{"compound": "gaseous MnO2", "system": "name: manganese dioxide", "method": "binary-encounter-Bethe (BEB) theory on G0W0 levels//ωB97X-D3(BJ)", "remark": "not checked against measurements", "total ionization cross section at an incident electron energy of 12 eV [Å²]": 0.0966, "total ionization cross section at an incident electron energy of 15 eV [Å²]": 0.714, "total ionization cross section at an incident electron energy of 20 eV [Å²]": 2.06, "total ionization cross section at an incident electron energy of 30 eV [Å²]": 3.93, "total ionization cross section at an incident electron energy of 50 eV [Å²]": 5.78, "total ionization cross section at an incident electron energy of 70 eV [Å²]": 6.45}
{"compound": "gaseous YBr3", "system": "name: yttrium tribromide", "method": "binary-encounter-Bethe (BEB) theory on G0W0 levels//ωB97X-D3(BJ)", "remark": "not checked against measurements", "total ionization cross section at an incident electron energy of 12 eV [Å²]": 0.850, "total ionization cross section at an incident electron energy of 15 eV [Å²]": 4.32, "total ionization cross section at an incident electron energy of 20 eV [Å²]": 8.83, "total ionization cross section at an incident electron energy of 30 eV [Å²]": 13.9, "total ionization cross section at an incident electron energy of 50 eV [Å²]": 17.1, "total ionization cross section at an incident electron energy of 70 eV [Å²]": 17.2}
{"compound": "gaseous SnMeCl3", "system": "name: trichloro(methyl)tin", "method": "binary-encounter-Bethe (BEB) theory on G0W0 levels//ωB97X-D3(BJ)", "remark": "not checked against measurements", "total ionization cross section at an incident electron energy of 12 eV [Å²]": 0.0699, "total ionization cross section at an incident electron energy of 15 eV [Å²]": 2.17, "total ionization cross section at an incident electron energy of 20 eV [Å²]": 6.39, "total ionization cross section at an incident electron energy of 30 eV [Å²]": 12.0, "total ionization cross section at an incident electron energy of 50 eV [Å²]": 16.1, "total ionization cross section at an incident electron energy of 70 eV [Å²]": 16.7}
{"compound": "gaseous Ta(SiH3)F4", "system": "name: tetrafluoro(silyl)tantalum", "method": "binary-encounter-Bethe (BEB) theory on G0W0 levels//ωB97X-D3(BJ)", "remark": "not checked against measurements", "total ionization cross section at an incident electron energy of 12 eV [Å²]": 0.171, "total ionization cross section at an incident electron energy of 15 eV [Å²]": 0.903, "total ionization cross section at an incident electron energy of 20 eV [Å²]": 3.38, "total ionization cross section at an incident electron energy of 30 eV [Å²]": 7.60, "total ionization cross section at an incident electron energy of 50 eV [Å²]": 11.3, "total ionization cross section at an incident electron energy of 70 eV [Å²]": 12.5}
{"compound": "gaseous TiCl3(dmae)", "system": "name: trichloro(2-dimethylaminoethoxo)titanium", "method": "binary-encounter-Bethe (BEB) theory on G0W0 levels//ωB97X-D3(BJ)", "remark": "not checked against measurements", "total ionization cross section at an incident electron energy of 12 eV [Å²]": 0.674, "total ionization cross section at an incident electron energy of 15 eV [Å²]": 4.03, "total ionization cross section at an incident electron energy of 20 eV [Å²]": 10.5, "total ionization cross section at an incident electron energy of 30 eV [Å²]": 19.7, "total ionization cross section at an incident electron energy of 50 eV [Å²]": 27.3, "total ionization cross section at an incident electron energy of 70 eV [Å²]": 29.0}
{"compound": "gaseous ScCl3(py)", "system": "name: trichloro(pyridine)scandium", "method": "binary-encounter-Bethe (BEB) theory on G0W0 levels//ωB97X-D3(BJ)", "remark": "not checked against measurements", "total ionization cross section at an incident electron energy of 12 eV [Å²]": 0.668, "total ionization cross section at an incident electron energy of 15 eV [Å²]": 4.34, "total ionization cross section at an incident electron energy of 20 eV [Å²]": 10.3, "total ionization cross section at an incident electron energy of 30 eV [Å²]": 18.7, "total ionization cross section at an incident electron energy of 50 eV [Å²]": 25.3, "total ionization cross section at an incident electron energy of 70 eV [Å²]": 26.5}
{"compound": "gaseous SiF2BrI", "system": "name: bromodifluoroiodosilane", "method": "binary-encounter-Bethe (BEB) theory on G0W0 levels//ωB97X-D3(BJ)", "remark": "not checked against measurements", "total ionization cross section at an incident electron energy of 12 eV [Å²]": 0.426, "total ionization cross section at an incident electron energy of 15 eV [Å²]": 2.20, "total ionization cross section at an incident electron energy of 20 eV [Å²]": 5.16, "total ionization cross section at an incident electron energy of 30 eV [Å²]": 9.38, "total ionization cross section at an incident electron energy of 50 eV [Å²]": 12.6, "total ionization cross section at an incident electron energy of 70 eV [Å²]": 13.2}
{"compound": "gaseous InCl3(AsH3)", "system": "name: (arsine)trichloroindium", "method": "binary-encounter-Bethe (BEB) theory on G0W0 levels//ωB97X-D3(BJ)", "remark": "not checked against measurements", "total ionization cross section at an incident electron energy of 12 eV [Å²]": 0.443, "total ionization cross section at an incident electron energy of 15 eV [Å²]": 3.15, "total ionization cross section at an incident electron energy of 20 eV [Å²]": 7.96, "total ionization cross section at an incident electron energy of 30 eV [Å²]": 14.0, "total ionization cross section at an incident electron energy of 50 eV [Å²]": 18.6, "total ionization cross section at an incident electron energy of 70 eV [Å²]": 19.3}
{"compound": "gaseous BH3(PMe3)", "system": "name: trihydrido(trimethylphosphine)boron", "method": "binary-encounter-Bethe (BEB) theory on G0W0 levels//ωB97X-D3(BJ)", "remark": "not checked against measurements", "total ionization cross section at an incident electron energy of 12 eV [Å²]": 0.679, "total ionization cross section at an incident electron energy of 15 eV [Å²]": 2.36, "total ionization cross section at an incident electron energy of 20 eV [Å²]": 6.36, "total ionization cross section at an incident electron energy of 30 eV [Å²]": 11.9, "total ionization cross section at an incident electron energy of 50 eV [Å²]": 16.0, "total ionization cross section at an incident electron energy of 70 eV [Å²]": 16.6}
{"compound": "gaseous Zn(CH2tBu)Cl", "system": "name: chloro(neopentyl)zinc", "method": "binary-encounter-Bethe (BEB) theory on G0W0 levels//ωB97X-D3(BJ)", "remark": "not checked against measurements", "total ionization cross section at an incident electron energy of 12 eV [Å²]": 0.436, "total ionization cross section at an incident electron energy of 15 eV [Å²]": 2.63, "total ionization cross section at an incident electron energy of 20 eV [Å²]": 7.22, "total ionization cross section at an incident electron energy of 30 eV [Å²]": 13.9, "total ionization cross section at an incident electron energy of 50 eV [Å²]": 19.4, "total ionization cross section at an incident electron energy of 70 eV [Å²]": 20.6}